Simulation summary

[optB86b-vdW on r²SCAN geometries] OsAl (Pm-3m), Ga solute, rich limits from the elemental reference phases or the onset of spontaneous vacancy formation, neglecting secondary compound phases (remark: the same calculation in r2SCAN missed its lab check; this route is in doubt): equilibrium activation energy Q for diffusion via Os vacancies in the Os-rich limit, measured from its lowest-energy site = 4.32 eV, Q (V_Al mechanism, equilibrium, Os-rich, from the most stable site) = 5.65 eV, Q (V_Os mechanism, equilibrium, Al-rich, from the most stable site) = 3.34 eV, equilibrium activation energy Q for diffusion via Al vacancies in the Al-rich limit, measured from its lowest-energy site = 7.62 eV